Calculated properties

crystal	symmetry	case	measured	method	remark	conduction-band effective mass [m_e]
Mg2Cd4Se2S3Te	Cm	+3.6% shear strain between [100] and [010]	-	r²SCAN	-	0.16
S2As2O9	P2_1/c, #14	-	-	r2SCAN+D3(BJ)	-	1.46
MgCd3Zn2Te6	Cm, #8	-	-	PBEsol	-	0.09
carbon monoxide (CO)	Pnma, #62	pressurized to 0.5 GPa	-	r2SCAN+D3(BJ)	-	1.24
C6H10S2	P2_1/c, #14	ε_biax = -0.75% in the (001) plane	-	HISS	-	0.78
BTe3O3F15	P63/m	-1.5% biaxial strain in the (0001) plane	-	HSE06+D3	-	1.08
CaBi2HfO6	P-6m2	-	-	LDA	-	0.55
AgRa2ReO6	Fm-3m, #225	-	-	PBEsol	-	3.36
PbGaBO4	Pnma, #62	-	-	PBEsol	-	0.69
Ge3Sn2SeTe4	Cm, #8	-	-	r²SCAN	-	0.18
diindium trioxide (In2O3)	C2/m, #12	+3% (001) biaxial strain, out-of-plane dimension fixed	unstrained In2O3 (Ia-3): electron mass = 0.3 m_e (density-of-states)	r²SCAN	-	0.15
LaYAl2O6	Imm2, #44	pressurized to 3 GPa	-	PBEsol	-	0.76
C10HgMn2O10	P-1, #2	-	-	rVV10	doubtful	3.81
C2H9N4O4As	Cc, #9	in the C2H9N4O4P lattice	-	rVV10	-	1.88
XeC2O4F2	C2/m, #12	-	-	r2SCAN+D3(BJ)	-	1.92
CaIrO3-type aluminum(III) oxide	-	pressurized to 6 GPa	-	LMBJ	-	0.41
CI2Se4	Pna2_1, #33	pressurized to 4 GPa	-	r2SCAN+rVV10	-	0.37
RbLi2BrCl2	Immm	-1.6% uniaxial strain along [010]	-	LDA	-	0.39
scandium(III) bromide (ScBr3)	P6_3/m, #176	-	-	r²SCAN	doubtful	1.55
COTe	R3m, #160	pressurized to 2 GPa	-	r2SCAN+D3(BJ)	-	0.83
CdSiP2	I-42d	+1.5% biaxial strain in the (001) plane	-	PBEsol	-	0.35
Pb3STeSe	C2/m, #12	-	-	HSE06	doubtful	0.15
Pb2AlTaO6	P4/mmm, #123	-	-	rMS-RPBEl	doubtful	0.43
Ag2HgSiSeTe3	P1, #1	-	-	MGGAC	-	0.28